DFT results

Compound, Symmetry, System, Method, Remark, Surface formation energy [J/m²]
La2YSc(11-20) slab, "R3m, no. 160", 5.3 Å thick, SevenNet-0 (machine-learned potential), -, 0.52
Cu2CdSiS4(100) slab, "I-42m, no. 121", 13.5 Å thick, r2SCAN+SOC, -, 0.92
Ni6Zn2C(111) slab, "Fm-3m, no. 225", 4.2 Å thick, DFT-r2SCAN, -, 2.11
BeCd3S2Te2, R3m, "(11-20) surface, 4.2 Å film", HSE12, doubtful: it includes the strain energy of another functional's geometry, 0.21
K2CdSnS4(100) slab, "C2, no. 5", 14.2 Å thick, DFT-HSE06, -, 0.23
BaSrPd2P2(11-20) slab, "P-3m1, no. 164", 4.1 Å thick, WC, doubtful: it includes the strain energy of another functional's geometry, 0.99
Rb4PtAs2(11-20) slab, "R-3m, no. 166", 14.5 Å thick, PET-OMat-S (machine-learned potential), -, 0.22
WRh2(001) slab, "I4_1/amd, no. 141", 11.5 Å thick, DFT-r2SCAN, -, 3.36